Crystal	Space group	System	Method	Result
HfPt2	-	film with its surfaces parallel to the (101) planes, t_film ≈ 13 Å, surface ∥ parent {301}_tet	r²SCAN	calculated band gap 0.00 eV
KNa4I5	Immm	-	PBEsol	hole mass (harmonic mean over directions) 0.806 m_e; shear modulus (Hill average) 8.22 GPa; Young's modulus (Hill average) 21.00 GPa; Poisson's ratio (Hill average) 0.277; longitudinal speed of sound in a polycrystal 2.706 km/s